| Crystal | Case | Theory | Remark | Hirshfeld charge of the reacting Si atom (at the transition state) [e] | Hirshfeld charge of the reacting O atom (at the transition state) [e] | Hirshfeld charge of the reacting H atom (at the transition state) [e] |
|---|---|---|---|---|---|---|
| amorphous Si3N4 with NH2 and NH surface densities of 4.3 and 4.3 nm⁻² | etch step (*N)2(*NH)Si(NH2) + H2O(g) → (*N)(*NH)Si(NH2)(OH) + *NH (H2O breaking the Si-N back bond (to *N)), Si site with initial Si-N bond lengths of 1.71, 1.71, 1.81 and 1.85 Å, cleavage of the 1.85 Å bond, 1.16 nm² surface cell | r2SCAN+rVV10 | one patch of a glass that a learned potential made; one site of one small amorphous model; the surface is metastable, as it has a lower form | 0.52 | -0.18 | 0.14 |